Simulation summary

| Crystal | Space group | Method | Result |
|---|---|---|---|
| Hf4GeC2As | P-6m2 | r2SCAN | spectral width of the indefinite-permittivity range 0.00 eV; average imaginary part of the interband relative permittivity (800–2500 nm) 27 |
| BaZnAl | Cmcm | r2SCAN+rVV10 | principal component of the electric field gradient at the barium site 2.98 ×10²¹ V/m²; η of the EFG at Ba 0.76; unsigned quadrupole coupling constant (QCC) of Ba 17.0 MHz; highest pure quadrupole resonance frequency of barium 9.28 MHz; principal component of the electric field gradient at the zinc site 2.18 ×10²¹ V/m²; η of the EFG at Zn 0.10 |
| AgMgBr4 | P-1 | HSE06 | theoretical energy gap 1.0 eV |
| Li2CaPuF8 | I-4 | r2SCAN+U | theoretical minimum vertical gap between the valence and conduction bands 2.71 eV; theoretical band-gap energy (incl. SOC) 2.56 eV |
| SrPdF6 | R-3m | r2SCAN + SOC | magnitude of the valence-band spin splitting 0.00 meV; valence-band spin-splitting constant 0.00 eV Å; spin splitting Δ_CB 0.00 meV; spin-splitting strength α in the conduction band 0.00 eV Å |
| LiBaGaF6 | P312 | r2SCAN | electron density-of-states effective mass 0.57 m_e; electron effective density of states (Nc) at room temperature 1.1e+19 cm^-3; energy separation between the two lowest conduction bands 2.05 eV; hole effective mass m_h* 5.7 m_e; hole density-of-states effective mass 18 m_e; effective valence band density of states (300 K) 2e+21 cm^-3 |
| Sn4SBr6 | C2/m | r2SCAN+rVV10 | nearest-neighbour Sn–S distance 2.63 angstrom; nearest-neighbour Sn–Br distance 2.81 angstrom |
| Zr2Sb | I4/mmm | r2SCAN | average atomic basin volume of zirconium from Bader analysis 18.2 Å³; average atomic basin volume of antimony from Bader analysis 31.7 Å³ |
| K2Ge3Cl8 | C2/m | r2SCAN+rVV10 | nearest-neighbour Ge–Cl distance 2.53 angstrom; nearest-neighbour K–Cl distance 3.07 angstrom |
| LiCuThS3 | Cmcm | r2SCAN | principal component of the electric field gradient at the lithium site -0.057 ×10²¹ V/m²; η of the EFG at Li 0.18; unsigned quadrupole coupling constant (QCC) of Li 0.055 MHz; highest pure quadrupole resonance frequency of lithium 0.028 MHz; principal component of the electric field gradient at the copper site -0.50 ×10²¹ V/m²; η of the EFG at Cu 0.48 |
| Ti4InGeC2 | P-6m2 | r2SCAN | λ at the reflectance dip 400 nm; reflectance at the dip 42 % |
| PuP2O7 | Pa-3 | r2SCAN+U | nearest-neighbour P–O distance 1.51 angstrom; nearest-neighbour Pu–O distance 2.22 angstrom |